Calculated properties

Task: estimate the HISS result for the (010) Zn3BeSeTe3 surface in Cm, #8 (10.3 Å film).
Answer: valence band maximum below the vacuum level 6.11 eV